compound; symmetry; functional; remark; result
potassium lithium cobalt fluoride (K₂LiCoF₆); Fm3̄m; r2SCAN+U; -; calculated least direct gap 2.43 eV
titanium fluoride (Ti₄F₉); Pm3̄m; r2SCAN+U; the magnetic order is undecided; "largest atomic moment 1.46 μB; magnetisation 0.58 T; size of the spin polarisation at Fermi level 100 %; lead of parallel spins over the best other order 2 meV per magnetic atom"
Mg-W-Pt compound MgW₄Pt₅; P4/m; DFT (PBE); -; volume 16 Å³/atom
cesium platinum arsenide (Cs₂PtAs₂); Pnma; hybrid DFT (HSE06); -; calculated band gap 1.9 eV
Li12O5N2; Pmmm; DFT (r2SCAN); -; magnetic moment 0.0 μB/atom
mercury titanium telluride (HgTiTe₂); P3̄m1; DFT (r2SCAN); -; magnetic moment 0.0 μB/atom
Sr2TaO3(BO3); P21/m; hybrid DFT (HSE06); -; calculated band gap 5.1 eV
cesium copper zirconium fluoride (Cs₂Cu₃ZrF₁₂); R3̄m; DFT (r2SCAN); -; calculated least direct gap 1.28 eV